Computed values

PET-OMat-S (machine-learned potential) run on Cs₂RuCl₅Br in I4mm, No. 107 finished: c44 = 6.82 GPa, VRH Poisson's ratio = 0.263, polycrystalline longitudinal sound velocity = 2.189 km s⁻¹, aggregate shear-wave velocity VS = 1.241 km s⁻¹, Debye temperature (elastic) = 127.8 K